DFT results

bare Ru(0001) surface, reaction Ru(tmm)(CO)3 → Ru(tmm)(CO)2* + CO* (Ru(tmm)(CO)3 = tricarbonyl(trimethylenemethane)ruthenium) at a full inhibitor layer of (dimethylamino)trimethylsilane (bound by SiMe3(NMe2) → SiC5H14N* + ½ H2; 1.9 per nm²), supercell area of 1.57 nm² by r²SCAN+rVV10 (remark: not checked against measurements; the inhibitors move aside, over an unknown barrier; the top may be a constrained point on the way into the layer) → transition-state energy (relative to the separated reactants) 0.61 eV, shift of the transition-state energy by the inhibitor (inhibited less uninhibited surface, each at its best site) 4.55 eV
amorphous Si₃N₄ surface with 4.3 NH₂ nm⁻² and 4.3 NH nm⁻², reaction [C4H8O]* + Ru(tmm)(CO)3 → [C4H8O]Ru(tmm)(CO)2* + CO (Ru(tmm)(CO)3 = tricarbonyl(trimethylenemethane)ruthenium) at a full inhibitor layer of butanal (bound by butanal → C4H8O*; 0.9 per nm²), supercell area of 1.16 nm² by HSE06-D3(BJ)//r²SCAN+rVV10 (remark: not checked against measurements; a spectator ligand has slipped on or left its metal; its edge-sharing tetrahedra may be unusually reactive; one patch of a glass that a learned potential made; the slab has a lower form) → transition-state energy (relative to the separated reactants) 2.18 eV, activation barrier (from the adsorbed state) 3.00 eV, reaction energy (from the separated reactants to the adsorbed products) 2.02 eV, reaction energy (from the separated reactants to the separated products) 2.02 eV
amorphous HfO₂ with 6.7 OH/nm², reaction O-H* + HfCp(NMe2)3 → O-Hf(C5H5)(NMe2)2* + HNMe2 (HfCp(NMe2)3 = (cyclopentadienyl)tris(dimethylamido)hafnium) at a full inhibitor layer of butanethiol (bound by BuSH + OH* → C4H9S* + H2O; 3.3 per nm²), supercell area of 1.19 nm² by HSE06-D3(BJ)//r²SCAN+rVV10 (remark: not checked against measurements; one patch of a glass that a learned potential made) → transition-state energy (relative to the separated reactants) 0.70 eV, activation barrier (from the adsorbed state) 1.58 eV, shift of the transition-state energy by the inhibitor (inhibited less uninhibited surface, each at its best site) 2.44 eV, reaction energy (from the separated reactants to the adsorbed products) 0.04 eV, reaction energy (from the separated reactants to the separated products) -0.05 eV
amorphous SiCN:H dielectric whose H atomic fraction is 39% (represented by Si₃₆N₂₂C₂₈H₅₄), reaction Si-CH3 + HCl → Si-Cl + CH4 of one molecule with one Si-CH3 bond, at one 1.87 Å bond picked for a low transition state and for a low product, with the attacked Si bonded to 2 N and 2 C, and the leaving C to 3 H and 1 Si at angles of 110°, 111° and 113° to the bond by r²SCAN on r²SCAN+rVV10 geometries (remark: barely checked against measurements; the glass is a bond-switching model; probably about 0.2 eV too low, to judge by coupled cluster on molecules; the highest of 2 saddles) → transition-state energy (relative to the free gas and the empty glass) 1.08 eV, activation barrier (from the molecule's lowest state beside the bond) 0.72 eV
TiN (100), bare, reaction MoO2Cl2 → MoO2Cl2* (between the inhibitors) at a full inhibitor layer of aniline (bound by aniline → C6H6N* + ½ H2; 4.5 per nm²), supercell area of 1.78 nm² by optB88-vdW//r²SCAN+rVV10 (remark: not checked against measurements; the top may be a constrained point on the way into the layer) → transition-state energy (relative to the separated reactants) 0.67 eV
amorphous SiO2, reaction Si-O + H2S → Si-SH + H-O of one molecule with one Si-O bond, at one 1.62 Å bond picked as typical, with the attacked Si bonded to 4 O, and the leaving O to 2 Si at an angle of 128° to the bond by r²SCAN on r²SCAN+rVV10 geometries (remark: barely checked against measurements; a learned potential made the glass; probably about 0.2 eV too low, to judge by coupled cluster on molecules) → transition-state energy (relative to the free gas and the empty glass) 2.29 eV, activation barrier (from the molecule's lowest state beside the bond) 1.46 eV
H-covered 4H-SiC(0001̄) with bilayer steps, apart from the reacting sites, reaction SiHCl3(g) → SiHCl2* + Cl* (dissociative adsorption) at two neighbouring atoms of a step's edge (bare Si and bare Si), surface supercell of 2.62 nm² by HSE06-D3(BJ)//r²SCAN+rVV10 (remark: r2SCAN+rVV10 missed its lab check on barriers; a lower path may exist; a spin crossing wasn't calculated; a structure isn't fully relaxed; its electronic state is in doubt) → transition-state energy (relative to the separated reactants) -0.28 eV
bare W(110) surface, reaction Ru(EtCp)2 → Ru(EtCp)* + EtCp* (Ru(EtCp)2 = bis(ethylcyclopentadienyl)ruthenium) at a full inhibitor layer of butylphosphonic acid (bound by BuPO3H2 → PC4H10O3* + ½ H2; 5.4 per nm²), less one molecule per cell,, supercell area of 1.48 nm² by rev-vdW-DF2//r²SCAN+rVV10 (remark: not checked against measurements; from a constrained structure, not a true saddle; the inhibitors move aside, over an unknown barrier; the reference layer relaxed to a lower form) → transition-state energy (relative to the separated reactants) 9.33 eV, activation barrier (from the adsorbed state) 9.83 eV, shift of the transition-state energy by the inhibitor (inhibited less uninhibited surface, each at its best site) 12.22 eV